First-principles data

crystal; symmetry; case; functional; remark; defect formation enthalpy ΔH_f [eV]
ordered Mg0.75Cd0.25O; Pm-3m; neutral Mg_Cd defect, supercell size: 32 atoms, reference: pure elements; DFT-r2SCAN; doubtful: it includes the strain energy of another functional's geometry; -4.8
Mn2Co4GaSi; R-3m; neutral Mn_Si defect, supercell size: 32 atoms, reference: pure elements; PET-OMat-S (machine-learned potential); -; 1.8
antifluorite Li2S; Fm-3m; neutral H interstitial, 48-atom cell, S-rich; DFT-r2SCAN; -; 2.1
ordered Sn0.125Si0.875C; Cm; neutral v_Si defect (site 5 of 7), supercell size: 32 atoms, reference: pure elements; DFT-r2SCAN; -; 7.4
ordered GaP0.5As0.5; Cm; neutral v_P defect (site 1 of 2), supercell size: 32 atoms, reference: pure elements; DFT (LDA); doubtful: it includes the strain energy of another functional's geometry; 3.5
ordered Sn0.125Ge0.25Si0.625; R3m; neutral Ge_Sn defect, supercell size: 32 atoms, reference: pure elements; WC; doubtful: it includes the strain energy of another functional's geometry; -0.4
ordered AlP0.5Sb0.5; P3m1; neutral Sb_P defect, supercell size: 36 atoms, reference: pure elements; PET-OMat-S (machine-learned potential); -; 0.7
ordered In0.8Al0.2As0.2P0.8; Cm; neutral Li_i defect, supercell size: 30 atoms, reference: pure elements; DFT (LDA); doubtful: it includes the strain energy of another functional's geometry; -0.2